Computed values

DFT-r2SCAN gives trigonal SrCsSbBr₆ (P312) an a of 7.649 Å and a unit-cell edge length c of 7.903 Å. DFT-r2SCAN gives MgCd3SSe3 (Pm) an a of 6.940 Å, a length of lattice vector b of 4.267 Å, a unit-cell edge length c of 7.375 Å and an angle β between the conventional lattice vectors a and c of 90.00 deg. DFT-r2SCAN predicts that the point defect Bi_Ti in tetragonal silver titanium telluride Ag₄TiTe₄ (I4̄2m) (1 in 4) has an a of 6.429 Å, a unit-cell edge length c of 13.05 Å, a mean dopant–neighbour distance over the 4 closest atoms of 3.016 Å and a volume change per atom of 1.978 %. DFT-r2SCAN gives Ta5Ru3 (P4/mmm) an a of 3.171 Å, a unit-cell edge length c of 12.96 Å, a density ρ of 15.39 g/cm3, a nearest-neighbor distance averaged over all atoms of 2.745 Å and a closest atom–atom distance of 2.740 Å. DFT-r2SCAN predicts that AuAgCu2 (Pmmm) has an a of 2.780 Å, a length of lattice vector b of 3.672 Å and a unit-cell edge length c of 5.670 Å. rVV10 gives the point defect In_Nb in 2H-niobium(IV) sulfide (1 in 8) an a of 3.411 Å, a unit-cell edge length c of 12.03 Å, a mean dopant–neighbour distance over the 6 closest atoms of 2.641 Å and a volume change per atom of 2.433 %. DFT-r2SCAN predicts that the point defect Ga_Ge in trigonal zirconium ruthenium aluminum germanide Zr₃RuAl₃Ge₂ (P31m) (1 in 6) has an a of 6.667 Å, a unit-cell edge length c of 4.061 Å, a mean dopant–neighbour distance over the 9 closest atoms of 2.766 Å and a volume change per atom of 0.219 %. DFT-PBEsol gives the point defect Au_Ni in tetragonal nickel disilicide (I4/mmm) (under -0.75% of biaxial strain in the (001) plane, 25% Au) an a of 3.783 Å, a unit-cell edge length c of 5.878 Å, a mean dopant–neighbour distance over the 8 closest atoms of 2.522 Å and a volume change per atom of 7.936 %.